First-principles data

Compound & Space group & Functional & Result \\
\hline
monoclinic Nb4SeS11 & Pm & rev-vdW-DF2 & reflectance at 589 nm 45.17 %; refractive index at 589 nm 4.277; extinction coefficient at 589 nm 1.831; refractive index at 193 nm 1.421; extinction coefficient at 193 nm 2.199 \\
tetragonal Pt6CuNi3Al6 & I4mm & PET-OMat-S (machine-learned potential) & shear modulus (Hill average) 55.92 GPa; Young's modulus (Hill average) 149.8 GPa; highest zone-centre vibration of the computed cell 417.1 cm⁻¹; energy of mixing from Pt3Cu2Al3 and Pt3Ni2Al3 in the P4mm structure -14.79 meV/atom; Poisson's ratio (Hill average) 0.340; longitudinal speed of sound in a polycrystal 4.468 km/s \\